Simulation summary

A freestanding sheet of NbInS₃ (+0.75% biaxial strain in its plane) was studied in PBE (remark: doubtful), where its work function equals 4.24 eV.
A sheet of NbS2 (+2% biaxial strain in its plane) was studied in PBEsol, where its work function equals 6.15 eV.
Within r2SCAN, a freestanding sheet of niobium diselenide (NbSe₂) (+1.2% biaxial strain in its plane) is found to have a work function of 5.75 eV.
A freestanding sheet of Nb₂CO₂ (+1% biaxial strain in its plane) was studied in PBEsol, where its work function equals 5.69 eV.
Within HSE03, a freestanding sheet of ordered Sn₀.₅Ge₀.₅STe₀.₂₅Se₀.₇₅ (-0.8% biaxial strain in its plane) is found to have a work function of 5.69 eV.
A sheet of NbSnS4 was studied in PBE, where its work function equals 5.69 eV.
A sheet of NbTe2 (+1.2% biaxial strain in its plane) was studied in PBEsol+SOC, where its work function equals 5.09 eV.
A freestanding sheet of vanadium disulfide (VS₂) was studied in PBEsol, where its work function equals 5.98 eV.
A freestanding sheet of ordered Ta₀.₅Nb₀.₅Te₀.₂₅Se₁.₇₅ was studied in LDA (remark: doubtful), where its work function equals 5.10 eV.
A freestanding sheet of ZIS (ZnIn₂S₄) was studied in PBE+D3 (remark: doubtful), where its work function equals 6.58 eV.
A freestanding sheet of InSbTe₃ (on the lattice of BiSbTe3) was studied in HSE06, where its work function equals 5.33 eV.
Within revPBE+D3(BJ), a freestanding sheet of CuSnO₂ (remark: doubtful) is found to have a work function of 4.86 eV.
A freestanding sheet of HfWS₄ was studied in r2SCAN, where its work function equals 6.18 eV.
A freestanding sheet of SnZrS₂Se₂ was studied in PBEsol (remark: doubtful), where its work function equals 6.05 eV.
Within PBEsol, a freestanding sheet of ReMoS₂Te₂ (remark: doubtful) is found to have a work function of 3.76 eV.
Within PBE+D4, a freestanding sheet of GaAuSSe (remark: doubtful) is found to have a work function of 5.40 eV.
A freestanding sheet of TaSTe (+2% biaxial strain in its plane) was studied in PBEsol (remark: doubtful), where its work function equals 4.23 eV.
A freestanding sheet of Pt₃Se₄Te₂ was studied in PBEsol (remark: doubtful), where its work function equals 4.80 eV.
Within HSE06, a sheet of TiPO3 (remark: doubtful: this k-mesh is coarse for a metal) is found to have a work function of 4.01 eV.
A freestanding sheet of WTaS₄ was studied in PBE, where its work function equals 5.89 eV.
Within PBE, a freestanding sheet of nickel(II) oxide (NiO) is found to have a work function of 4.91 eV.
Within LDA, a freestanding sheet of IrAsI (+1.5% biaxial strain in its plane) (remark: doubtful) is found to have a work function of 4.46 eV.
A sheet of HfTiS2Se2 was studied in PBEsol, where its work function equals 5.42 eV.
Within LDA, a sheet of NbWS4 (+4% biaxial strain in its plane) is found to have a work function of 6.28 eV.